Computed values

Ag2ZnGeTe4 in I-4
functional: an optimally tuned hybrid (PBE-based)
tuned share of exact exchange at short range: 30.5 %
spread of the Wannier function that it's tuned on: 3.17 Å²